Crystal, System, Functional, Remark, Result
α-quartz SiO2(0001) with 9.7 F per nm², "recoil ejection of SiF2 from the surface, kick along the outward normal to the group SiF2 as a whole, which has 2 Si-O bonds to the surface and whose Si lies 1.29 Å below the highest atom, 1.44 nm² cell at 0 K, one trajectory after a recoil of 17.83 eV", r2SCAN molecular dynamics, "may be off, as the trajectory didn't conserve energy well", m(SiF₂) within the atomic spheres at t = 7.5 fs 0.00 μB; m(SiF₂) within the atomic spheres at t = 16.46 fs 0.00 μB; m(SiF₂) within the atomic spheres at t = 26.15 fs 0.00 μB; m(SiF₂) within the atomic spheres at t = 42.21 fs 0.00 μB; m(SiF₂) within the atomic spheres at t = 79.44 fs 0.00 μB; m(SiF₂) within the atomic spheres at t = 157.06 fs 0.00 μB
bare buckled-dimer Si(100)-p(2×2) + F (10.2 nm⁻²), "recoil ejection of SiF2 from the surface, single 5.413 eV recoil event, entire SiF₂ fragment knocked perpendicularly away from the surface, initially held by 2 Si–Si bonds with its Si atom 1.49 Å lower than the highest atom, lateral cell area 1.18 nm², 0 K", r2SCAN molecular dynamics, -, m(SiF₂) within the atomic spheres at t = 244.73 fs 0.00 μB